First-principles data

r²SCAN + spin-orbit coupling gives Li2WO4-IV (space group C2/c) a valence spin splitting of 0.00 meV, a valence spin splitting coefficient α of 0.00 eV Å, a conduction spin splitting of 0.00 meV and a conduction spin splitting coefficient α of 0.00 eV Å. r²SCAN + spin-orbit coupling gives monoclinic Sn2OBr2 (space group C2/m) a valence spin splitting of 0.00 meV, a valence spin splitting coefficient α of 0.00 eV Å, a conduction spin splitting of 0.00 meV and a conduction spin splitting coefficient α of 0.00 eV Å. r²SCAN + spin-orbit coupling predicts that monoclinic RbBaAsS4 (space group P21/m) has a valence spin splitting of 0.00 meV, a valence spin splitting coefficient α of 0.00 eV Å, a conduction spin splitting of 0.00 meV and a conduction spin splitting coefficient α of 0.00 eV Å. r²SCAN + spin-orbit coupling gives monoclinic sodium bismuth neptunium oxide Na2BiNpO6 (space group P21/c) a valence spin splitting of 0.00 meV, a valence spin splitting coefficient α of 0.00 eV Å, a conduction spin splitting of 0.00 meV and a conduction spin splitting coefficient α of 0.00 eV Å. r²SCAN + spin-orbit coupling gives rhombohedral AcI2F (space group R3m) a valence spin splitting of 0.00 meV and a conduction spin splitting of 0.00 meV. r²SCAN + spin-orbit coupling gives tetragonal lanthanum nickel oxide La2Ni2O5 (space group P42/m) a valence spin splitting of 0.00 meV, a valence spin splitting coefficient α of 0.00 eV Å, a conduction spin splitting of 0.00 meV and a conduction spin splitting coefficient α of 0.00 eV Å. r²SCAN + spin-orbit coupling gives PbCuAsO4 (space group P-1) a valence spin splitting of 0.00 meV, a valence spin splitting coefficient α of 0.00 eV Å, a conduction spin splitting of 0.00 meV and a conduction spin splitting coefficient α of 0.00 eV Å. r²SCAN + spin-orbit coupling gives aluminogermanate sodalite Na4Al3Ge3O12Br a valence spin splitting of 0.00 meV and a conduction spin splitting of 0.00 meV. r²SCAN + spin-orbit coupling predicts that rhombohedral mercury cadmium selenide HgCd4Se5 (space group R3m) has a valence spin splitting of 0.00 meV, a conduction spin splitting of 0.00 meV and a conduction spin splitting coefficient α of 0.05 eV Å. r²SCAN + spin-orbit coupling predicts that orthorhombic HgH2SCl2 (space group Cmc21) has a valence spin splitting of 0.00 meV, a valence spin splitting coefficient α of 0.06 eV Å and a conduction spin splitting of 0.00 meV. r²SCAN + spin-orbit coupling gives Cs2K2ZnSb2 (space group R-3m) a valence spin splitting of 0.00 meV, a valence spin splitting coefficient α of 0.00 eV Å, a conduction spin splitting of 0.00 meV and a conduction spin splitting coefficient α of 0.00 eV Å. r²SCAN + spin-orbit coupling gives monoclinic SnB12H12 (space group C2/c) a valence spin splitting of 0.00 meV, a valence spin splitting coefficient α of 0.00 eV Å, a conduction spin splitting of 0.00 meV and a conduction spin splitting coefficient α of 0.00 eV Å.